Simulation summary

| formula | theory | remark | spread (standard deviation) across sites of the lowest one-hop diffusion barrier of F, charge -1 [eV] |
|---|---|---|---|
| F_i defect in amorphous In-Ga-Zn oxide, cation ratio In:Ga:Zn = 2:2:1 | DD-PBE0 | a learned potential made the glass; not checked against measurements; a lower hop is often missed; one hop doesn't show how mobile it is | 0.48 |